Simulation summary

M05-2X run on calcium gallium oxide Ca2Ga2O5 (space group Ima2), Cu incorporated on the Ga sublattice (Cu_Ga) (6-fold site), substitution level 1/8 finished: theoretical largest spacing between adjacent energy levels near the Fermi level = 5.920 eV, theoretical E_gap (HOMO-LUMO) = 5.920 eV